Calculated properties

crystal  case  functional  remark  reactant-state energy measured from the neutral passivated site and a gas-phase H$_{2}$ molecule at infinite separation [eV]  transition-state energy E$_{TS}$ referenced to the isolated neutral passivated dangling bond and H$_{2}$(g) [eV]  energy of the reaction end point, taking the isolated charge-neutral passivated site plus H$_{2}$(g) as zero [eV]
gallium dangling bond back-bonded to three nitrogen atoms near the interface of Si$_{3}$N$_{4}$ on polar Al$_{0.25}$Ga$_{0.75}$N faces  0.6 Å into the Al0.25Ga0.75N from interface 1, the metal face, (0001), of Al0.25Ga0.75N against Si3N4, total charge 0, reaction: Ga-H + H′2 → Ga-H′ + HH′  r²SCAN+rVV10  one path at one site in one model; the bonds that change differ from those named; not checked against measurements  0.67  1.64  0.67
two-Si-backed N dangling-bond trap near the Si$_{2}$N$_{2}$O-on-Si(001) interface  4.7 Å into the amorphous Si2N2O from interface 2, total charge 0, reaction: N-H + H′2 → N-H′ + HH′  r²SCAN+rVV10  one path at one site in one model; not checked against measurements  0.69  3.40  0.69
a Si dangling bond (backed by two C and one N) near the interface of nitrided SiO2 on 4H-SiC(11-20)  0.6 Å into the 4H-SiC from interface 1, total charge 0, reaction: Si-H + H′2 → Si-H′ + HH′  RPBE  one path at one site in one model; an end point may not be fully relaxed; the same calculation in HSE06 missed its lab check  0.88  2.84  1.18
silicon dangling bond back-bonded to three nitrogen atoms near the interface of Si$_{3}$N$_{4}$ on polar GaN faces  1.0 Å into the amorphous Si3N4 from interface 2, the N face, (000-1), of GaN against Si3N4, total charge 0, reaction: Si-H + H′2 → Si-H′ + HH′  r²SCAN+rVV10  one path at one site in one model; not checked against measurements  0.73  2.47  0.01
near-interface Si dangling bond with three O neighbours in SiO$_{2}$/Si(001) (model 2)  2.6 Å into the amorphous SiO2 from interface 1, total charge 0, reaction: Si-H + H′2 → Si-H′ + HH′  r²SCAN+rVV10  one path at one site in one model; the same calculation in HSE06 missed its lab check  -0.12  2.61  -0.10